DFT results

cubic double perovskite Sr2AlSbO6 was studied in diffusion Monte Carlo on cohesion (with LDA's fixed nodes), where its E_coh (DMC) equals 5.43 eV/atom.
Within DFT (r2SCAN), ScZrMn3Co (space group Amm2, #38) is found to have a B_0 of 95 GPa.
Within DFT (r2SCAN), ZnBe2Si3N6 (space group C222, #21) is found to have a theoretical density of 3.89 g/cm³, a ΔE vs. competing phases of 54 meV atom⁻¹ and a cohesion energy of 5.52 eV/atom.
Co7Rh (space group Fm-3m) was studied in DFT (r2SCAN), where its formation energy per atom equals 0.02 eV/atom.
Within DFT (r2SCAN), a (10-11) slab of Al3SiBC4 (space group R3m, #160) (remark: may be polar) is found to have a γ_surf of 1.80 J m-2.
Within r2SCAN+U, CaFeRuO4 (space group Pmc21, #26) (remark: the magnetic order is undecided) is found to have a magnetic moment of 0.05 Bohr magnetons per atom.
Nb5Pd (space group Cmmm) (no spin) was studied in DFT (r2SCAN), where its calculated band gap equals 0.00 eV.
La3Re3O11 (space group Pn-3, #201) was studied in DFT (r2SCAN), where its theoretical density equals 9.04 g/cm³, its ΔE vs. competing phases equals 43 meV atom⁻¹, its cohesion energy equals 6.50 eV/atom and its density of states at the Fermi level equals 0.09 per eV per atom.
ordered GaSb0.5P0.5 (space group I-42d, #122) was studied in DD-RSH-CAM with spin-orbit coupling, where its offset of the lowest direct gap above the band gap calculated with DD-RSH-CAM equals 0.06 eV.
Within r2SCAN+U, Na2Sr2Ti9V2TcO28 (space group R-3, #148) is found to have a calculated band gap of 0.26 eV.
Within r2SCAN+U+rVV10, CoHfSnO6 (space group P6322, #182) is found to have a cell volume per atom of 11.1 Å3/atom.
Within DFT (r2SCAN), Mn3B2N (space group Cmmm) is found to have a shear modulus μ of 145 GPa and an E-modulus of 339 GPa.
Within r2SCAN+rVV10, Li17MgFe18Se20S16 (space group I-4, #82) is found to have a magnetic moment of 0.01 Bohr magnetons per atom.
Within r2SCAN+U, SrCuCrF6 (space group P-1, #2) is found to have a cell volume per atom of 14.8 Å3/atom.
Within DD-r2SCANH with spin-orbit coupling, Cs4Cu3AuTe14Se2 (space group P1) is found to have a difference between the lowest direct and fundamental band gaps (E_dir − E_g) in DD-r2SCANH of 0.02 eV.
Within r2SCAN+U, a (10-11) slab of Mn4TiTc3O12 (space group R3c, #161) is found to have a γ_surf of 1.33 J m-2.
MoMn (space group Cmme) was studied in DFT (r2SCAN), where its maximum on-site magnetic moment equals 3.70 μ_B, its magnetic polarization J equals 0.00 T, its magnitude of the spin polarization at the Fermi level equals 0.00 % and its lowest energy among non-FM spin configurations, referenced to FM equals -173 meV per magnetic atom.
CeSiC2 (space group I-42d, #122) was studied in hybrid DFT (HSE06), where its calculated band gap equals 0.48 eV.
MgSnO (space group Pmma) was studied in r2SCAN+rVV10, where its theoretical density equals 4.94 g/cm³, its ΔE vs. competing phases equals 103 meV atom⁻¹, its cohesion energy equals 4.62 eV/atom and its density of states at the Fermi level equals 0.07 per eV per atom.
A (010) slab of MoMn4C2 (space group Cmcm, #63) was studied in DFT (r2SCAN), where its WF equals 4.15 eV.
Within optB86b-vdW, TeO2 (space group I-42d) is found to have a formation energy per atom of -1.06 eV/atom. Experimentally, TeO2 (P41212) has a formation enthalpy of -77.1 kcal/mol (298 K).
BP3N6 (space group P1, #1) was studied in DFT (r2SCAN), where its magnetic moment equals 0.00 Bohr magnetons per atom.
Within r2SCAN+rVV10, Ta2WO7 (space group P-1) is found to have a magnetic moment of 0.00 Bohr magnetons per atom.
Within DFT (r2SCAN), Ba2Mn3Sb2O2 (space group I4/mmm) is found to have a cell volume per atom of 22.0 Å3/atom.
Within DFT (r2SCAN), Ti4B2N (space group P21/m, #11) is found to have a cell volume per atom of 11.5 Å3/atom.
Bi2NiS4 (space group R-3m, #166) was studied in r2SCAN+rVV10, where its cell volume per atom equals 22.4 Å3/atom.
Within DFT (r2SCAN), Ba2Si(BF4)2F6 (space group P-1, #2) is found to have a formation energy per atom of -3.63 eV/atom.
Within r2SCAN+rVV10, Ag3SbO3 (space group P-62m) is found to have a magnetic moment of 0.00 Bohr magnetons per atom.
Within r2SCAN+U, copper(II) gallate (CuGa2O4) (space group Pmma, #51) (remark: with a gain too small to trust) is found to have a turn angle per unit length of the magnetic spiral of 146 ° per nm, a pitch length of the magnetic spiral of 25 Å and an angle away from parallel or antiparallel alignment for the spiral's nearest rotating spins of 42 °.
Within r2SCAN+rVV10, AuNbSbTe4 (space group P21/c) is found to have a cell volume per atom of 28.9 Å3/atom.
Within DFT (r2SCAN), thortveitite-type scandium digermanate is found to have a theoretical density of 4.20 g/cm³ and a cohesion energy of 6.01 eV/atom.
Within DFT (r2SCAN), Ti2MoN4 (space group P63/m, #176) is found to have a formation energy per atom of -1.28 eV/atom.